DFT results

LaAc (#123) was studied in PET-OMat-S (machine-learned potential) (remark: doubtful: the cell and its end members may not have kept one structure), where its mixing energy relative to Ac and La in the Fm-3m structure equals 11.96 meV per atom.